Calculated properties

crystal & symmetry & case & functional & remark & result & observed \\
\hline
O3 Si1 Zn1 & R3c, #161 & - & r2SCAN meta-GGA & - & hole mass (harmonic mean over directions) 1.985 m_e; highest zone-centre vibration of the computed cell 841.8 cm⁻¹ & - \\
La2 Ni1 Rh3 & R-3m, #166 & - & MACE-MPA-0 (machine-learned potential) & - & volume 18.5 Å³ per atom & - \\
Ni1 Si1 Y1 & P-6m2, #187 & - & HSE06 hybrid DFT & - & computed band gap 0.00 eV & - \\
Al1 Cu1 Hg2 S4 & I-4, #82 & - & DFT (PBEsol) & - & energy of formation -0.52 eV per atom & - \\
Cu1 Ga3 P2 S2 & P-4m2, #115 & - & AM05 & - & volume 19.3 Å³ per atom & - \\
PbSnS2 & R-3m & - & DFT-LDA & - & computed band gap 0.00 eV & PbSnS2 (Pnma): optical gap = 1.05 eV \\
Co1 Fe1 Ni2 & P4/mmm, #123 & -2% isotropic strain within the (001) plane & HSE06 hybrid DFT & without LO-TO splitting & top optical phonon 306 cm⁻¹ & - \\
As1 Au1 Sr2 & Fm-3m, #225 & - & r2SCAN meta-GGA & - & energy of formation -1.12 eV per atom & - \\